Simulation summary

According to optB88-vdW//rev-vdW-DF2, the reaction MoCp2Cl2* → Mo(cyclo[CCHCHCHCH])CpCl2* + H* on Mo(110) precovered with 11.4 O per nm² (1.75 nm² cell) (remark: the same calculation in rev-vdW-DF2 missed its lab check on clean surfaces' barriers; the layer has a lower arrangement that the search missed; the layer rearranges into a higher form than its reference, and a lower one may exist; any barrier to entering the layer is left out) has a TS energy vs. gas-phase reactant of -1.31 eV.

According to r2SCAN+rVV10//rev-vdW-DF2, the reaction Ru(CH2CHCHCH2)(PhEt)* → Ru(CH2CHCHCH2)* + PhEt* on Ru(0001) precovered with 7.5 CO per nm² (1.59 nm² cell, PhEt: ethylbenzene) (remark: the same calculation in rev-vdW-DF2 missed its lab check on clean surfaces' barriers) has a TS energy vs. gas-phase reactant of -2.20 eV and a ΔE<sub>TS</sub> relative to the clean surface (gas-phase reference for both) of 1.61 eV.

At the RPBE//rev-vdW-DF2 level, the reaction Ir(MeCp)(cod)* → Ir(MeCp)* + cod* on Ir(211) precovered with 7.7 O per nm² (1.82 nm² cell, cod: 1,5-cyclooctadiene) (remark: DFT didn't follow the whole path) shows a TS energy vs. gas-phase reactant of 0.53 eV.